Computed values

reaction Rh(EtCp)(chd)* → Rh(cyclo[CH2CHCHCHCHCH])(EtCp)* + H* on Rh(111), chd: 1,3-cyclohexadiene by rev-vdW-DF2 -> d(C–H) at the transition state for the bond being cleaved 1.48 Å, absolute value of the transition-state imaginary frequency, frozen slab 828 cm-1, q_Bader(ads) at the TS 0.16 e, zero-point energy correction to the forward activation energy -0.13 eV
surface reaction CH3C(CH)C(CH2)(CH3)O_ads → CH3C(C)C(CH2)(CH3)O_ads + H_ads on single-crystal Ru(0001) by rev-vdW-DF2 -> d(C–H) at the transition state for the bond being cleaved 1.52 Å, absolute value of the transition-state imaginary frequency, frozen slab 766 cm-1, q_Bader(ads) at the TS -1.15 e, zero-point energy correction to the forward activation energy -0.09 eV
the reaction cyclo[C(CH2CH3)CH2CH2CHCHCH]* → cyclo[C(CH2CH3)CH2CHCHCHCH]* + H* on Mo(110) by rev-vdW-DF2 -> d(C–H) at the transition state for the bond being cleaved 1.49 Å, absolute value of the transition-state imaginary frequency, frozen slab 886 cm-1, q_Bader(ads) at the TS -1.18 e, zero-point energy correction to the forward activation energy -0.12 eV
the reaction CH3CH* → CH3C* + H* on Al-terminated Al3Ta(110) by rev-vdW-DF2 -> d(C–H) at the transition state for the bond being cleaved 1.75 Å, absolute value of the transition-state imaginary frequency, frozen slab 700 cm-1, q_Bader(ads) at the TS -2.05 e, zero-point energy correction to the forward activation energy -0.15 eV